crystal & system & method & remark & d$_{33}$,eff of a clamped film along the film normal [pm/V] \\
\hline
polar orthorhombic (Pca21) HfO2 with Lu on 6.25% of the cation sites and compensating vacancies on 1.56% of the O sites & (001) film at +2% biaxial strain, one quasi-random Hf30Lu2O63 cell, single domain, axis 1 the long one and 3 along the polarization as counted from fluorite & r2SCAN & not checked against measurements & -5.37 \\